First-principles data

| Compound | Case | Method | Remark | Result |
|---|---|---|---|---|
| N impurity at the bcc-Mo Σ13(431)[-111] STGB | 1.01 nm² per solute atom | r2SCAN | only its sign was checked against measurements | Rice-Wang change in the work of separation per solute atom (negative if embrittling) (solute left where the cleavage finds it) -0.54 eV; change in the work of separation per area (solute left where the cleavage finds it) -0.09 J/m² |
| S at a Σ = 5 (001) twist boundary in fcc Ir | 0.74 nm² per solute atom | PBEsol | only its sign in r2SCAN was checked against measurements | Rice-Wang change in the work of separation per solute atom (negative if embrittling) (solute at its most stable site on either fracture surface) -3.73 eV |
| substitutional C on Si sites at the (101) twin boundary of C54-TiSi2 | area per solute 0.80 nm², axis convention a < b < c | r2SCAN | not checked against measurements; the host has moments that may be an artifact | Rice-Wang change in the work of separation per solute atom (negative if embrittling) (solute at its most stable site on either fracture surface) -1.00 eV; change in the work of separation per area (solute at its most stable site on either fracture surface) -0.20 J/m²; free-surface segregation energy from a substitutional site in bulk TiSi2 (negative if bound) (solute at its most stable site on either fracture surface) -2.58 eV |
| O at the (10-12)[1-210] symmetric tilt grain boundary of hcp Ru | 0.69 nm² per solute atom | PBEsol | only its sign in r2SCAN was checked against measurements | Rice-Wang change in the work of separation per solute atom (negative if embrittling) (solute at its most stable site on either fracture surface) -3.35 eV |
| Co-for-Al substitution at the Σ5 (310)[001] STGB of θ-CuAl2 | 0.91 nm² per solute atom | r2SCAN | not checked against measurements; a lower, rearranged form isn't counted | Rice-Wang change in the work of separation per solute atom (negative if embrittling) (solute left where the cleavage finds it) 0.56 eV; change in the work of separation per area (solute left where the cleavage finds it) 0.10 J/m²; free-surface segregation energy from a substitutional site in bulk CuAl2 (negative if bound) (solute left where the cleavage finds it) -0.27 eV |
| H at the coincidence interface of Ir(111) with bcc Ta(110) | one solute atom per 0.77 nm², matched at 6:5 surface cells, rotated by 19.5°, Ta strained by 0.8% and -1.3% | RPBE | the same calculation in r2SCAN missed its lab check; an idealized interface, with no sites tried inside the Ta; the conductor would break within itself first | Rice-Wang change in the work of separation per solute atom (negative if embrittling) (solute on the Ta fracture surface) -0.78 eV |
| Zn at the Cu/TaN coincidence phase boundary, (111) plane of Cu against the Ta-terminated (0001) plane of WC-type TaN | area per solute 0.66 nm², supercell with 4:3 surface cells, rotation angle 30°, in-plane strains in TaN of -0.6% and -0.6% | RPBE | the same calculation in r2SCAN missed its lab check; an idealized interface, with no sites tried inside the TaN; the conductor would break within itself first | Rice-Wang change in the work of separation per solute atom (negative if embrittling) (solute on the TaN fracture surface) -0.45 eV |
| P at the coincidence interface of Ru(0001) with β-Si3N4(0001) | one solute atom per 1.58 nm², matched at 25:3 surface cells, rotated by 30°, Si3N4 strained by 2.6% and 2.6% | r2SCAN | this method missed its lab check; an idealized interface, with no sites tried inside the Si3N4 | Rice-Wang change in the work of separation per solute atom (negative if embrittling) (solute on the Ru fracture surface) -0.65 eV; change in the work of separation per area (solute on the Ru fracture surface) -0.07 J/m² |